AlTiBi₂O₆ (No. 107) was studied in r2SCAN (remark: doubtful: it includes the strain energy of another functional's geometry), where its mixing energy relative to BiAlO₃ and BiTiO₃ in the P4mm structure equals 6.728 meV atom⁻¹.